cobalt disilicide [Fm3̄m, No. 225], O hopping between interstitial positions, highest saddle point for 3D diffusion, O coordinated by 2 Si and 1 Co, host Co displaced from lattice sites by r2SCAN -> d_min(O-Si) 1.72 angstrom, d_min(O-Co) 1.91 angstrom, off-centre distance of oxygen from the closest ideal cobalt site (vacated) 1.12 angstrom